Simulation summary

## B1 PbS, Sc substituting for Pb
r2SCAN+rVV10 results
nearest-neighbour distance dNN of Sc (neighbour: S), charge +1: 2.64 Å
Sc displacement from the ideal lattice site, charge state +1: 0.01 Å

## amorphous Ga2O3 (a-Ga2O3), O atom (bonded to 3 Ga; 2.75 Å from the defect) at an O vacancy (charge +2; the missing O was bonded to 3 Ga; nearest metals Ga at 1.8 Å, Ga at 2.1 Å, Ga at 2.4 Å, Ga at 2.8 Å and Ga at 3.3 Å)
HSE06 on r2SCAN geometries results
remark: such values missed their lab check; a learned potential made the glass; the structure isn't a minimum in HSE06; includes a lasting rearrangement of the glass
electric quadrupole coupling constant C_Q of the O-17 nucleus: 5.89 MHz

## the reaction Ni(CH2CHCH2)2* → Ni(CH2CHCH2)* + CH2CHCH2* on Ni-terminated δ-Ni2Si(100) (axes b < a < c) precovered with 2.9 CH2CHCH2 per nm², 1.05 nm² cell
rev-vdW-DF2 results
remark: the saddle has no imaginary mode on a rigid slab
Ni-C separation at the saddle point for the dissociating bond: 2.65 Å
q_ads(TS), net Bader charge: -0.46 e
zero-point energy contribution to the forward activation barrier: -0.01 eV

## SiH4* + Cl* → SiH3* + HCl* step on the (111) surface of NiSi, Ni/Si-terminated and precovered with 6.9 Cl per nm², A = 1.16 nm²
harmonic transition-state theory on rev-vdW-DF2 results
remark: this method missed its lab check on clean surfaces' barriers; the layer rearranges into a higher form than its reference, and a lower one may exist; the surface itself rearranges; DFT didn't follow the whole path
log10(kf/s⁻¹) at 200 °C, per site at unit coverages: -2.5
log10(kf/s⁻¹) at 300 °C, per site at unit coverages: 0.1
log10(kf/s⁻¹) at 400 °C, per site at unit coverages: 1.9

## a-GaZnO (Ga:Zn = 1:2), O atom (bonded to 1 Ga and 3 Zn; 2.89 Å from the defect) at interstitial H (charge -1; as a hydroxyl; nearest metals Ga at 2.4 Å, Ga at 2.6 Å, Zn at 2.6 Å, Zn at 2.8 Å and Zn at 3.0 Å)
r²SCAN results
remark: such values missed their lab check; a learned potential made the glass; metals trap two of the electrons, and in HSE06 such forms are almost never as stable as charge +1
electric quadrupole coupling constant C_Q of the O-17 nucleus: 1.53 MHz
η (EFG): 0.63

## bimolecular gas-phase abstraction step CH3 + IrH(PF3)4 → CH4 + Ir(PF3)4
r2SCAN-D4//ωB97X-D3(BJ) results
remark: the same calculation in ωB97M-V missed its lab check on activation energies; strong spin-orbit coupling is left out
enthalpy of activation at 298 K (doublet pathway, from separated reactants): -8.4 kJ/mol

## clean β-Si3N4(0001) surface, Si atom (bonded to 4 F, and to N of the surface) of intact adsorbed SiF4, θ = 0.67 nm⁻²
r2SCAN ΔSCF on r2SCAN+rVV10 geometries results
remark: its lab check passed, but had no case like this; the surface is metastable, as it has a lower form; partly dissociated, with a bond stretched by over 18%; at best metastable, as a reacted form is lower
EB(Si 2p3/2) (adsorbate-free surface E_vac = 0, calibrated to one experimental line): 110.87 eV
Si 2p3/2 binding energy shift relative to the substrate peak: 4.06 eV
initial-state term of ΔEB(Si 2p3/2) relative to the substrate line: 3.27 eV
final-state component of the Si 2p3/2 CLS (referenced to the substrate line): 0.79 eV

## bixbyite In2O3 (Ia-3), Ga substituting for In complexed with Zn substituting for In, charge 0, spin 1/2, on the In site with 6 O at a mean 2.18 Å and the In site with 6 O at a mean 2.19 Å, about C1 symmetry, nucleus: Ga with 6 O at 1.97 to 2.12 Å, part of the defect, 2.12 Å from the atom with the most spin
r2SCAN on HSE06 geometries results
remark: a lower, rearranged state exists; the isotropic part lacks core polarization; in a test radical the isotropic part was over 25% off the all-electron value
isotropic hf interaction constant a of ⁶⁹Ga: -43.9 MHz
axial hyperfine coupling constant b of ⁶⁹Ga (with A∥ = a + 2b): 0.78 MHz

## amorphous indium gallium zinc oxide with an atomic ratio of In:Ga:Zn = 3:1:1, H atom (neighbours Zn at 1.61 Å (which has 3 O), In at 1.86 Å (4 O); nearest O at 2.13 and 2.73 Å) at interstitial H (charge -1; as H on metal; nearest metals Zn at 1.6 Å, In at 1.9 Å, In at 3.0 Å, In at 3.4 Å and In at 3.5 Å)
LAK on r2SCAN geometries results
remark: such values missed their lab check, which had only other elements; a learned potential made the glass; usually not the lowest form at this charge
C_Q(²H): 0.074 MHz
η (EFG): 0.37

## polar orthorhombic HfO2 (Pca2_1), C substituting for O complexed with Mg substituting for Hf, charge +1, spin 1/2, on the O site with 3 Hf at a mean 2.10 Å, about C1 symmetry, nucleus: O with 1 Mg at 2.03 Å and 3 Hf at 2.14 to 2.22 Å, 3.21 Å from the atom with the most spin
HSE results
remark: the electron may be partly the host's own
¹⁷O isotropic hyperfine coupling constant: -8.73 MHz
¹⁷O anisotropic hfi parameter (A∥ − a)/2: -2.07 MHz
CQ(¹⁷O): 1.47 MHz
quadrupole asymmetry parameter: 0.20
spin density integrated over the atom's Voronoi cell: 0.019 electrons
s-orbital spin population in the atom's PAW sphere: 0.001 electrons

## monoclinic ZrO2, Mg substituting for Zr complexed with Nb substituting for Zr, charge -2, spin 1/2, about C1 symmetry, nucleus: Mg with 6 O at 2.04 to 2.28 Å, part of the defect, 3.16 Å from the atom with the most spin
PBEsol on HSE06 geometries results
remark: the isotropic part lacks core polarization
A_iso(²⁵Mg): -1.29 MHz
²⁵Mg axial hyperfine parameter b (A∥ = a + 2b): -0.14 MHz

## CuCl2 (001) surface, reaction Cu* + Cl* + Htfac(g) → Cu(tfac)* + HCl(g) (tfac = trifluoroacetylacetonate) at a top Cu atom (originally bonded to 4 Cl), cell area 1.67 nm²
HSE06-D3(BJ)//r2SCAN+rVV10 results
remark: not checked against measurements; a lower magnetic state may exist
reaction energy of ligand uptake: 1.40 eV